LiCe2N3 in Immm, no. 71 by r2SCAN shifted to the HSE06 gap -> refractive index for 589 nm light polarised parallel to the a-axis 3.26, n (E ∥ b, λ = 589 nm) 3.22, n_c(589 nm) 3.13
strontium metaniobate (SrNb2O6) in P6_3/mcm, no. 193 by r2SCAN shifted to the HSE06 gap -> n_⊥c (λ = 589 nm) 2.12, n_c(589 nm) 1.98